With SevenNet-l3i5 (machine-learned potential), we obtain for InGaPSb (Pmm2) (remark: without LO-TO splitting) a highest optical phonon frequency at Γ of 319 cm⁻¹.

With PET-OMAD-S+D3(BJ) (machine-learned potential), we obtain for full-Heusler Li2NaSb (Fm-3m) a formation energy per atom of -0.7 eV per atom.

With PBE+D3(BJ), we obtain for Janus SnSSe (+3.6% strain along the [11-20] axis, no transverse cell relaxation) an average nearest-neighbor distance of 2.633 angstrom, a shortest Se–X distance (X in the first shell) of 2.695 angstrom and a longest Se–neighbour distance in the first coordination sphere of 2.732 angstrom.

With MS2, we obtain for Al₃Ga₂Sb₄As (Imm2) a hole conductivity effective mass (directional harmonic mean) of 0.169 mₑ.

Calculations on Sn₂GePb₅ (Pmm2) ((001)-plane biaxial strain: +1%) with DFT-LDA yield a density of states within about 0.2 eV of the Fermi energy of 0.220 states/eV per atom.

Calculations on NiPtSi₂ (Pmc2₁) (+3.6% strain along the [010] axis, no transverse cell relaxation) with DFT (r2SCAN) (remark: doubtful) yield a strain energy of 14.10 meV/atom.

Calculations on W3MoS4Se4 (P3m1) (-1% biaxial strain in the (0001) plane) with GLLB-SC yield an average electron effective mass of 0.54 mₑ.

With MACE-MPA-0 (machine-learned potential), we obtain for SnMn₂CdO₆ (R3) a VRH shear modulus G of 46.90 GPa, a Young's modulus (Voigt–Reuss–Hill average) of 128.1 GPa, an elastic constant C11 of 238.7 GPa, an elastic constant C12 of 154.1 GPa, an elastic constant C13 of 104.7 GPa and an elastic constant C33 of 228.1 GPa.